DFT results

crystal & space group & system & functional & remark & result & observed \\
\hline
CuAu-type NaBi & - & (110) slab, 4.8 Å film & GGA-PBEsol & doubtful & workfunction 2.9 eV & - \\
thortveitite-type cadmium diarsenate & C2/m, monoclinic & (110) slab, 16.4 Å film & GGA-PBEsol & - & IP 7.3 eV & - \\
nickel disilicide & P$\bar{3}$m1, trigonal & (11$\bar{2}$0) slab, 4.3 Å film & GGA-PBEsol & - & workfunction 4.7 eV & NiSi2 (Fm-3m): work function = 5.03 eV \\
S2 Se5 Si2 Sn2 Te1 & - & nanosheet & PET-OMat-S (machine-learned potential) & - & ΔE$_{f}$ -0.3 eV atom⁻¹ & - \\
Cu2InAlO4 & P-3m1 & - & GGA-PBEsol & - & arithmetic mean of the Voigt and Reuss shear moduli 47.89 GPa; Hill Young's modulus E$_{H}$ 130.3 GPa; second-order elastic constant C$_{11}$ 204.4 GPa; second-order elastic constant C$_{12}$ 88.97 GPa; second-order elastic constant C$_{13}$ 115.9 GPa & - \\
Ag1 Ca1 & Cmcm, orthorhombic & - & GGA-PBE & - & DOS within ~0.2 eV of E$_{F}$ 0.596 states/eV per atom; average Fermi velocity 5.560 10⁵ m/s & - \\
C1 Hf1 Mo1 N1 & P3m1, trigonal & (11$\bar{2}$0) slab, 8.8 Å film & LDA & - & average nearest-neighbour interatomic distance 2.092 Å; film thickness (nucleus to nucleus) 7.541 Å; separation of the closest pair of atoms 1.974 Å & - \\
C1 Ge1 Si6 & Pm, monoclinic & - & optB88-vdW & - & DOS within ~0.4 eV of E$_{F}$ 0.064 states/eV per atom; enthalpy of mixing ΔH$_{mix}$ from the P2/m end members GeSi$_{3}$ and CSi$_{3}$ 14.77 meV/atom & - \\
Ge1 O8 Si3 & P2/m, monoclinic & neutral Si vacancy defect (site 2 of 2), 48-atom cell, from the pure elements & r²SCAN & doubtful: it includes the strain energy of another functional's geometry & formation energy E$_{f}$ 15.3 eV & - \\
Fe3 Ge1 & Pm$\bar{3}$m, cubic & (111) slab, 4.1 Å film & GGA-PBEsol & - & net magnetization 1.7 Bohr magnetons per atom & - \\
S4 Ta1 W1 & P$\bar{6}$m2, hexagonal & - & r2SCAN+D3(BJ) & - & ΔE$_{f}$ -1.1 eV atom⁻¹ & - \\
Mo1 Si6 W2 & Fmmm, orthorhombic & neutral Mo-on-Si antisite (next to 1 Mo, 5 Si and 4 W), 27-atom cell & GGA-PBEsol & - & DOS within ~0.4 eV of E$_{F}$ 0.301 states/eV per atom & - \\
Pa1 Pt3 & P6$_{3}$/mmc, hexagonal & Hf on the Pa site, 1 in 6 & optB88-vdW & - & DOS within ~0.4 eV of E$_{F}$ 0.535 states/eV per atom & - \\
FeSi-type cobalt monosilicide & - & neutral N in an interstitial position, 32-atom cell & GGA-PBE & - & largest displacement magnitude among host-lattice atoms 0.394 Å & - \\
Al1 Ga3 N4 & P3m1, trigonal & Sn on the Al site (site 1 of 2), 16.7% Sn & WC & doubtful & total spin magnetic moment of the cell 0.360 Bohr magnetons; maximum local spin moment 0.059 Bohr magnetons & - \\
PdPt5Ge3 & Amm2 & - & LDA & - & DOS within ~0.2 eV of E$_{F}$ 0.214 states/eV per atom & - \\
Al1 As2 Ga2 Sb1 & Imm2, orthorhombic & (010) slab, 12.5 Å film & GGA-PBE & - & theoretical lowest direct bandgap 0.729 eV & - \\
Ge1 Pt2 Si1 & P2$_{1}$/m, monoclinic & As on the Ge site, 25% As & GGA-PBE & - & a-axis lattice constant 5.755 Å; cell length b 3.694 Å; c lattice constant 6.144 Å; avg. dopant–NN distance (8 neighbors) 2.755 Å; change in cell volume per atom 1.098 % & - \\
Ag4 Cu1 Pd1 Sn2 & Pm, monoclinic & Zn on the Pd site, 1 in 4 & WC & - & DOS within ~0.4 eV of E$_{F}$ 0.285 states/eV per atom & - \\
N4 Nb1 Ta3 & C2, monoclinic & - & GGA-PBE & - & orientationally averaged effective hole mass (harmonic average) 0.176 m0; arithmetic mean of the Voigt and Reuss shear moduli 247.4 GPa; Hill Young's modulus E$_{H}$ 593.8 GPa; largest normal-mode wavenumber at the simulation cell's Brillouin-zone center 583.8 1/cm; enthalpy of mixing ΔH$_{mix}$ from the I41md end members NbN and TaN -2.887 meV/atom; Hill-averaged Poisson ratio 0.200 & - \\
Fe1 Ti1 & Pm$\bar{3}$m, cubic & neutral Ti vacancy defect, 32-atom cell, Ti-rich & PET-MAD-S 1.6 (machine-learned potential) & - & formation energy E$_{f}$ 4.1 eV & - \\
Hf3SSe5 & Cm & - & PBE+D3(BJ) & - & mean atomic volume 24 Å³ per atom & - \\
rock-salt CrN & Fm-3m & (110) surface, 8.6 Å film & revPBE & not the ground state; doubtful: the cells may be in different spin or electronic states, so their differences needn't come from the stated change & workfunction 4.5 eV & - \\
AlB2-type scandium diboride & - & (11$\bar{2}$0) slab, 6.3 Å film & GGA-PBEsol & - & average nearest-neighbour interatomic distance 1.942 Å; film thickness (nucleus to nucleus) 4.900 Å; separation of the closest pair of atoms 1.628 Å & - \\